Computed values

PdCoSr2O6 [P-1, no. 2] / r2SCAN+U / magnetic moment 0.00 Bohr magnetons per atom
robinsonite (Pb4Sb6S13) / DFT-HSE06 / computed band gap 1.46 eV